Calculated properties

- LiSbS2 in Pnma: rev-vdW-DF2 atomic volume 22 Å³/atom
- Sc3InO6 in Ibca, #73: r2SCAN atomic volume 12 Å³/atom
- LaNi2As2 in Imm2, #44: r2SCAN atomic volume 18 Å³/atom
- ZrTa2C3 in C2/m: r2SCAN atomic volume 12 Å³/atom